Computed values

At the PBEsol level, Rh substituting for Fe in hcp Fe in P63/mmc (1 in 36) (remark: doubtful) shows a density of electronic states g(E) within roughly 0.4 eV on either side of the Fermi level of 1.232 states/eV per atom, a spin polarization around the Fermi energy of 0.49 % and a largest local magnetic moment (spin contribution) of 0.848 μ_B.
According to PET-OMat-S (machine-learned potential), monoclinic NbW4 in C2/m, No. 12 has a V/N of 16.5 A^3/atom.
According to r²SCAN, Hg4ZnSe2Te3 in R3m has a cell parameter a of 4.467 Å, a cell parameter along the c axis of 55.01 Å, a ρ_calc of 7.381 g/cm³, an average nearest-neighbour interatomic distance of 2.715 Å and a min. internuclear distance of 2.643 Å.
According to HSE06, orthorhombic Cu2FeSiSe4 in Fmm2, No. 42 (remark: not the ground state) has a total magnetic moment per atom of 0.50 μ_B/atom.
At the HSE12 level, a neutral oxygen self-interstitial in monoclinic PdTe2O5 in C2/c, No. 15 (32-atom host supercell) shows a theoretical widest DOS gap near the Fermi level EF of 1.874 eV and a theoretical highest occupied to lowest unoccupied eigenvalue gap of 1.874 eV.
At the HSE06 level, orthorhombic SrCa3Ge2 (1 1 0) in Pmc2_1, No. 26 (film thickness 4.3 Å) shows a theoretical energy gap of 0.00 eV.
According to PBEsol, orthorhombic LaAuGaAl2 (1 0 0) in Imm2, No. 44 (film thickness 8.6 Å) has a theoretical energy gap of 0.00 eV.
At the MACE-MPA-0 (machine-learned potential) level, Pt2PdSi4 in R-3m shows a Hill shear modulus of 37.14 GPa, a modulus of elasticity (Hill average) of 103.0 GPa, an elastic stiffness c11 of 171.2 GPa, an elastic stiffness c12 of 136.7 GPa, an elastic stiffness c13 of 111.3 GPa and an elastic stiffness c33 of 345.5 GPa.
According to WC, a substitutional calcium impurity at the barium site in orthorhombic BaZn2 in Imma, No. 74 (substituted fraction x = 1/8) (remark: doubtful: it includes the strain energy of another functional's geometry) has a substitutional energy of -0.56 eV.
At the PBEsol+DMFT level, a neutral titanium monovacancy (site 2 of 6) in orthorhombic Ti4O in Pmmm, No. 47 (30-atom host supercell) shows a maximum dynamically screened moment of a d shell in the paramagnetic state of 0.247 μ_B and a largest equal-time local magnetic moment of any d shell of 1.670 μ_B.
At the r²SCAN level, VFePtPd in I-4m2 (remark: doubtful) shows a cell parameter a of 3.810 Å, a cell parameter along the c axis of 7.754 Å, a ρ_calc of 12.05 g/cm³, an average nearest-neighbour interatomic distance of 2.694 Å and a min. internuclear distance of 2.694 Å.
At the PET-OMAD-S (machine-learned potential) level, neutral interstitial boron in rhombohedral La8SnSb3Te4 in R-3m, No. 166 (32-atom cell, chemical potentials of the pure elements) (remark: doubtful: it relaxed to a cell whose proportions differ from the given one's by over 8%) shows a formation energy of 1.46 eV.
At the r²SCAN level, tetragonal Ta3B2 in P4/mbm, No. 127 shows a density of electronic states g(E) within roughly 0.4 eV on either side of the Fermi level of 0.263 states/eV per atom.
According to SevenNet-l3i5+D3(BJ) (machine-learned potential), monoclinic SiGeS2Se2 in P2_1, No. 4 has a Hill shear modulus of 9.19 GPa, a modulus of elasticity (Hill average) of 23.09 GPa, a maximum zone-centre vibrational frequency of the computational cell of 515.1 1/cm, an alloy formation enthalpy from the P21/c parent compounds SiSSe and GeSSe of 3.28 meV atom⁻¹ and a Voigt-Reuss-Hill Poisson ratio ν_VRH of 0.257.
At the r²SCAN level, Cs2NaVF6 in R-3m shows a largest local magnetic moment (spin contribution) of 1.677 μ_B.
According to HISS, tetragonal B3N2P in I-4m2, No. 119 (remark: doubtful) has a directionally averaged hole effective mass (harmonic mean) of 0.297 mₑ.
At the HSE06 level, neutral antisite yttrium on the indium sublattice (site 2 of 2) in rhombohedral CsYIn2Br6 in R3, No. 146 (30-atom cell, chemical potentials of the pure elements) (remark: doubtful: it includes the strain energy of another functional's geometry) shows a formation energy of -0.02 eV.
According to PBEsol+DMFT, a substitutional copper impurity at the aluminum site (next to 1 C and 3 N) in rhombohedral Al8C3N4 in R-3m, No. 166 (substituted fraction x = 1/24) has a maximum dynamically screened moment of a d shell in the paramagnetic state of 0.294 μ_B and a largest equal-time local magnetic moment of any d shell of 0.642 μ_B.
At the r2SCAN+rVV10 level, neutral antisite palladium on the vanadium sublattice in tetragonal V2PdCu in P4/mmm, No. 123 (32-atom host supercell) shows a density of electronic states g(E) within roughly 0.4 eV on either side of the Fermi level of 0.924 states/eV per atom.
At the LDA level, a substitutional hafnium impurity at the magnesium site in tetragonal MgGeP2 in I-42d, No. 122 (substituted fraction x = 1/8) (remark: doubtful: it includes the strain energy of another functional's geometry) shows a substitutional energy of 1.27 eV.
According to HSEsol, monoclinic In3Al2N3P2 (0 1 0) in Cm, No. 8 (film thickness 7.2 Å) has a theoretical min. direct gap of 1.992 eV.
At the MACE-MPA-0 (machine-learned potential) level, ScHf2Rh4Zn in R-3m shows an E_form of -0.91 eV atom⁻¹.
At the PBEsol level, tetragonal MgCd3Sc6Ag2 in I4mm, No. 107 shows a density of electronic states g(E) within roughly 0.4 eV on either side of the Fermi level of 1.020 states/eV per atom, a Hill shear modulus of 36.40 GPa, a modulus of elasticity (Hill average) of 94.02 GPa, a maximum zone-centre vibrational frequency of the computational cell of 260.3 1/cm, an alloy formation enthalpy from the P4/mmm parent compounds Mg2Sc3Ag and Cd2Sc3Ag of -3.980 meV atom⁻¹ and a Voigt-Reuss-Hill Poisson ratio ν_VRH of 0.292.
At the HSE06 level, monoclinic Fe4Pt4Pd2Mn5Ni in P2/m, No. 10 (remark: not the ground state) shows a theoretical energy gap of 0.00 eV.